Simulation summary

Compound  Method  Remark  Energy required to break the bond at T = 0 K [eV]
reaction SnCl4(OH2)(g) → SnCl4(g) + H2O(g)  B2GP-PLYP-D3(BJ)//ωB97X-D3(BJ)  not checked against measurements  0.25